At the r²SCAN level, interstitial O near the interface of SiO2 on Si(001) (model 3) (0.1 Å into the Si from interface 1, bonded to 2 Si at charge 0, bonded to 2 Si at charge -2, Fermi level at the VBM of Si, against O2 molecules) (remark: one site in one model; its rebonding leaves an atom further out short of a bond; not checked against measurements) shows a formation energy (charge -1) of -0.62 eV and a formation energy (charge -2) of 0.20 eV.